Simulation summary

r2SCAN meta-GGA predicts that Ba₃RhO₅ (barium rhodium oxide) (space group Immm) has a volume of 16.6 Å^3/atom.
r2SCAN meta-GGA gives Y₅CuTe₄ (yttrium copper telluride) (space group I4/m) a volume of 28.4 Å^3/atom.
r2SCAN meta-GGA gives Ir₃B₂ (iridium boride) (space group Fdd2) a volume of 11.9 Å^3/atom.
HSE06 hybrid DFT predicts that Gd₃CuO₆ (gadolinium copper oxide) (space group P1̄) has a volume of 13.4 Å^3/atom.